Computed values

2H-TaSe2 (P63/mmc), C substituting for Se, 1 in 16 by r2SCAN+D3(BJ) (remark: doubtful: the cells may differ in a second way, such as a distortion that only some of them made, so their differences needn't come from the stated change) -> near-Fermi-level density of states (DOS, window half-width ≈ 0.4 eV) 0.455 states/eV per atom
PV3 (I-4, No. 82) by PET-OMat-S (machine-learned potential) (remark: without LO-TO splitting) -> maximum zone-center phonon frequency (no LO-TO splitting) 448 cm⁻¹
Ca3N3Ni4Si4 (I4/mmm, No. 139) by GGA-PBEsol -> ΔHf -0.92 eV atom⁻¹
kesterite-type CZGeS, Pd substitutional on Zn, 1 in 5 by GGA-PBEsol (remark: doubtful) -> energy of substitution 1.73 eV
BeN2OSr3 (P4/mmm, No. 123), Li substitutional on Be, 1 in 4 by HSE06 -> calculated occupied-unoccupied gap 0.000 eV
LiMgPtSb (F-43m, No. 216) by PET-OMAD-S (machine-learned potential) -> ΔHf -0.61 eV atom⁻¹
MgScAu (P-62m), Ag substituting for Au (next to 3 Mg and 6 Sc), 1 in 9 by r²SCAN -> lattice parameter a 7.399 Å, c lattice constant 3.825 Å, ⟨d⟩ from the doped site to its 9 NNs 2.933 Å, ΔV/V (per-atom volumes) 0.428 %
PtAs (P63/mmc), (10-10) surface, 6.7 Å film by PET-MAD-S 1.6 (machine-learned potential) -> surface formation energy 0.66 J/m^2